First-principles data

1. single Ag atom on unsupported monolayer hexagonal BN with one B vacancy at 4% equibiaxial tensile strain: RPBE on r2SCAN+rVV10 geometries (remark: not checked against measurements; leaving the opening costs more) energy barrier for passing through the monolayer from the landing site 1.49 eV
2. hydroxylated monoclinic HfO2(-111), with 2.3 terminal OH and 2.3 bridging OH per nm², surface Hf atom (bonded to 6 O, and to C of the adsorbate; 1.5 Å below the adsorbate-free surface's top heavy atom; one of 2 alike) beside intact adsorbed MgCp2, coverage 0.76 per nm²: r2SCAN+rVV10 (remark: partly dissociated, with a bond stretched by over 18%) minimum bond distance r_min(Hf–O) 2.03 angstrom, length of the longest hafnium–oxygen bond 2.26 angstrom, Hf(surface)-C(adsorbate) bond distance 2.58 angstrom
3. Ba2Bi3 [Immm, #71], r2SCAN-relaxed structure, a < b < c: DFT (PBEsol) (remark: without dispersion, so weakly bound layers or chains may lie too far apart) (ρ₀λ)_a, constant mean free path 36.4 ×10⁻¹⁶ Ω m², ρ₀λ product along b (constant mean free path approximation) 12.6 ×10⁻¹⁶ Ω m², product of bulk resistivity and electron mean free path for current along c, with constant mean free path 155 ×10⁻¹⁶ Ω m², resistivity-mean free path product ρλ in the constant-λ approximation (from the orientationally averaged conductivity) 26.5 ×10⁻¹⁶ Ω m²
4. gas-phase reaction Al(C2H5)F2 → AlHF2 + C2H4: transition-state theory on ωB97M-V//PBE0-D3(BJ) with Lindemann falloff (remark: this method missed its lab check on main-group rates) log₁₀ of the unimolecular rate constant k_uni (s⁻¹) at 300 °C in 100 Pa of N2 -3.0